{"compound": "amorphous AlF3 (a-AlF3)", "system": "reaction Al* + 3 F* + PMe3(g) → Al vacancy + AlF3(PMe3)(g) at a top Al atom (originally bonded to 5 F), lateral cell area of 1.39 nm²", "method": "ωB97M-V//r2SCAN+rVV10", "remark": "not checked against measurements; one site of one small amorphous model", "net reaction energy per atom removed [eV]": 2.67}
{"compound": "MgCl2(10-14) surface", "system": "reaction Mg* + 2 Cl* + CH3OH(g) → Mg vacancy + MgCl(OCH3)(g) + HCl(g) at a top Mg atom (originally bonded to 5 Cl), lateral cell area of 1.56 nm²", "method": "r2SCAN+rVV10", "remark": "this method missed its lab check on which materials etch", "net reaction energy per atom removed [eV]": 4.24}
{"compound": "HfF4(100)", "system": "reaction Hf* + 4 F* + 3 SiCl4(g) → Hf vacancy + HfFCl3(g) + 3 SiFCl3(g) at a top Hf atom (originally bonded to 6 F), 1.52 nm² cell", "method": "HSE06-D3(BJ)//r2SCAN+rVV10", "remark": "r2SCAN+rVV10 missed its lab check on which materials etch", "net reaction energy per atom removed [eV]": 2.30}
{"compound": "F-covered amorphous HfO2 (6.7 F atoms/nm²)", "system": "reaction Hf* + 4 F* + 4 C2H6(g) → Hf vacancy + Hf(C2H5)4(g) + 4 HF(g) at a top Hf atom (originally bonded to 5 F and 1 O), lateral cell area of 1.19 nm²", "method": "HSE06-D3(BJ)//r2SCAN+rVV10", "remark": "r2SCAN+rVV10 missed its lab check on which materials etch; one patch of a glass that a learned potential made; the surface is metastable, as it has a lower form", "net reaction energy per atom removed [eV]": 13.66}